Ge6La2Rh (P-3m1) | r2SCAN | colour CIELAB (L*): 82 | colour CIELAB (a*): -2 | colour CIELAB (b*): 1 | colour CIELAB (C*): 2
Ca3Ni2PdPt6 (R-3m) | r2SCAN | electrons per atom (filled shells, Ni 3d): 8.8 | band centre from the Fermi level (filled shells, Ni 3d): -1.64 eV | electrons per atom (filled shells, Pd 4d): 9.4 | band centre from the Fermi level (filled shells, Pd 4d): -2.96 eV | electrons per atom (filled shells, Pt 5d): 9.1 | band centre from the Fermi level (filled shells, Pt 5d): -3.41 eV
GeSe4Tl4 (C2/c) | r2SCAN+rVV10 | distance to the next valence band: 0.09 eV
AgAu2InTe4 (I-42m) | r2SCAN+rVV10 | nearest neighbours (Au–Te): 2.69 Å | nearest neighbours (Ag–Te): 2.72 Å | nearest neighbours (In–Te): 2.81 Å
B20Na3 (Cmmm) | r2SCAN | shear modulus: 107 GPa | Young's modulus: 259 GPa | Poisson ratio: 0.21 | density: 2.17 g/cm³ | hydrostatic bulk modulus: 149 GPa | universal anisotropy index: 2.0
AgCoF6 (P-1) | r2SCAN+U+rVV10 | elastic constant (C45): -1.3 GPa | elastic constant (C46): 9.2 GPa | elastic constant (C56): 18.6 GPa
Np2O2Cl5 (C2/m) | r2SCAN+U | mean Bader basin volume (Np): 16.9 Å³ | mean Bader basin volume (O): 16.4 Å³ | mean Bader basin volume (Cl): 30.7 Å³
SrRhRuO6 (P312) | r2SCAN | gap slope with pressure: -8.6 meV/GPa | theoretical gap slope with log volume: 0.76 eV | theoretical least direct gap slope with log volume: 0.51 eV | log moment slope with log volume: 0.56 | hydrostatic bulk modulus: 87.8 GPa
Ag3S8Sc3Ti (R-3m) | r2SCAN | electron density of states mass: 4.7 m_e | effective density of conduction states at 300 K: 2.6e+20 per cm³ | distance to the next conduction band: 0.00 eV | hole mass: 0.64 m_e | hole density of states mass: 1.9 m_e | effective density of valence states at 300 K: 6.4e+19 per cm³
Ga2IrPd (P4/mmm) | r2SCAN | mean Bader charge (Ir): -0.92 e | mean Bader charge (Pd): -0.49 e | mean Bader charge (Ga): 0.70 e
Ga2MnV (P4/mmm) | r2SCAN | electrons per atom (filled shells, Ga 4p): 2.5 | band centre from the Fermi level (filled shells, Ga 4p): -3.97 eV
Ag2F8Zr (P-3m1) | r2SCAN | mean Bader basin volume (Ag): 17.8 Å³ | mean Bader basin volume (Zr): 9.9 Å³ | mean Bader basin volume (F): 15.0 Å³
Al7Au3Yb (R-3c) | r2SCAN | mean Bader charge (Yb): 1.47 e | mean Bader charge (Au): -3.64 e | mean Bader charge (Al): 1.35 e
Sc2SnP (Cmcm) | r2SCAN | nearest neighbours (Sc–P): 2.55 Å | nearest neighbours (Sc–Sn): 2.86 Å
Na2NpS3 (C2/m) | r2SCAN | volume: 23.1 Å³/atom
GaO5SrW (C2/c) | r2SCAN+U | hole mass (along c): 0.87 m_e | hole mass (along b): 25 m_e | hole mass (normal to the bc plane): 32 m_e
AgCl6Mn2 (P-31m) | r2SCAN+U | mean Bader basin volume (Ag): 18.0 Å³ | mean Bader basin volume (Mn): 10.7 Å³ | mean Bader basin volume (Cl): 27.2 Å³
C21H30AgF6Sb (R3) | r2SCAN+rVV10 | hole mass (in the ab plane): 7.3 m_e | hole mass (along c): 13 m_e
ScRh3Al2 (P4/mmm) | r2SCAN | field gradient Vzz (Sc): 0.49 ×10²¹ V/m² | field gradient's asymmetry (Sc): 0.00 | quadrupole coupling size (Sc): 2.62 MHz | highest NQR line (Sc): 0.562 MHz | field gradient Vzz (Al): -0.50 ×10²¹ V/m² | field gradient's asymmetry (Al): 0.00
CaAlSiH (P3m1) | r2SCAN | bulk modulus: 58 GPa
AlFr2O12Te3 (R-3m) | r2SCAN | plasma frequency: 0.82 eV | rms Fermi velocity: 1.05 ×10⁵ m/s | resistivity times mean free path: 81.4 ×10⁻¹⁶ Ω m² | lowest plasma frequency: 0.64 eV | highest plasma frequency: 1.09 eV | resistivity times mean free path along best axis: 47.9 ×10⁻¹⁶ Ω m²
NiVTe (P-3m1) | r2SCAN+rVV10 | mean Bader basin volume (Ni): 13.4 Å³ | mean Bader basin volume (V): 10.7 Å³ | mean Bader basin volume (Te): 31.6 Å³
Au5Cu (Amm2) | r2SCAN | mean Bader basin volume (Cu): 11.8 Å³ | mean Bader basin volume (Au): 17.7 Å³
AuPb3 (I-42m) | r2SCAN | mean Bader charge (Au): -0.78 e | mean Bader charge (Pb): 0.26 e
Sr3Ta2VO9 (P-3m1) | HSE06 | sizes of the largest moments within atomic spheres (V): 2.01 μB
AgLa2O6Pd (P-1) | r2SCAN | elastic constant (C24): 2.6 GPa | elastic constant (C25): 4.4 GPa | elastic constant (C26): 9.0 GPa | elastic constant (C34): 6.9 GPa | elastic constant (C35): -11.6 GPa | elastic constant (C36): 7.9 GPa
In4Ga2Bi3 (P-1) | r2SCAN+rVV10 | shear modulus: 5.9 GPa | Young's modulus: 16.8 GPa | Poisson ratio: 0.42 | density: 8.40 g/cm³ | hydrostatic bulk modulus: 33.1 GPa | universal anisotropy index: 5.1
C4H2N5NaO (P21/c) | r2SCAN+rVV10 shifted to the HSE06 gap | refractive index at long wavelengths: 1.68 | electronic permittivity: 2.84 | refractive index at 589 nm: 1.72 | birefringence at long wavelengths: 0.336 | birefringence at 589 nm: 0.368 | Abbe number: 24
CaF6K4 (R-3c) | r2SCAN | electron effective mass: 0.59 m_e
I6PbSn2 (R-3m) | r2SCAN shifted to the HSE06 gap with spin–orbit coupling | refractive index at long wavelengths: 2.63 | electronic permittivity: 6.91 | refractive index at 589 nm: 3.00 | birefringence at long wavelengths: 0.083 | birefringence at 589 nm: 0.182 | onset of direct absorption at 1 per μm: 2.21 eV
AlAsGaSb (R3m) | r2SCAN+rVV10 | bulk over shear modulus: 1.69 | longitudinal sound speed: 4.87 km/s | transverse sound speed: 2.80 km/s | mean sound speed: 3.11 km/s | Debye temperature: 313 K | minimum lattice thermal conductivity: 0.67 W/(m K)
CuFrNpSe3 (Cmcm) | r2SCAN+rVV10 | field gradient Vzz (Fr): 15.9 ×10²¹ V/m² | field gradient's asymmetry (Fr): 0.76 | field gradient Vzz (Cu): -0.64 ×10²¹ V/m² | field gradient's asymmetry (Cu): 0.40 | quadrupole coupling size (Cu): 3.41 MHz | highest NQR line (Cu): 1.75 MHz